{"formula": "CsCl-type ruthenium monoaluminide", "case": "-3% biaxial strain in the (001) plane", "xc": "PBEsol", "density of states N(E) averaged over approximately E_F ± 0.2 eV [states/eV per atom]": 0.728, "average v_F [10⁵ m/s]": 5.864, "Drude plasma energy ħω_p averaged over directions [eV]": 8.086, "Drude plasma frequency for light polarized in the basal plane [eV]": 8.071, "ħω_p,c [eV]": 8.118, "⟨ρλ⟩ (orientational average) [10⁻¹⁶ Ω m²]": 5.426}
{"formula": "rhombohedral ZrSiC2", "sg": "No. 160", "xc": "mBJ", "theoretical lowest direct bandgap [eV]": 1.558}
{"formula": "tetragonal In3P2As", "sg": "No. 119", "xc": "PET-OMat-S (machine-learned potential)", "enthalpy of formation [eV/atom]": -0.23}
{"formula": "CaZnSbF", "sg": "P4/nmm", "xc": "PBEsol", "theoretical E_g [eV]": 0.28}